Computed values

We ran DFT (PBEsol) on tetragonal InAl$_{2}$P$_{3}$ in I$\bar{4}$m2, tetragonal (ε_[001] = +2%, uniaxial) and found that its lowest optical phonon at the zone centre (negative if imaginary) is 85.43 cm⁻¹, its mean lattice thermal conductivity at 300 K is 28.78 W/(m K), its lattice thermal conductivity across the c axis at 300 K is 33.34 W/(m K) and its mean lattice thermal conductivity at 300 K with a single isotope of each element is 28.84 W/(m K).
We ran PET-OMAD-S (machine-learned potential) on damiaoite (PtIn$_{2}$) ((111)-plane biaxial strain: -1.2%) and found that its lowest optical phonon at the zone centre (negative if imaginary) is 135.8 cm⁻¹.
When TiNiCu in I4mm is calculated with r2SCAN meta-GGA, the lowest optical phonon at the zone centre (negative if imaginary) is 193.3 cm⁻¹.
We ran HISS on GaN (gallium nitride) (shear strain of +2.25% between the [1$\bar{1}$00] and [11$\bar{2}$0] directions) and found that its lowest optical phonon at the zone centre (negative if imaginary) is 150.9 cm⁻¹.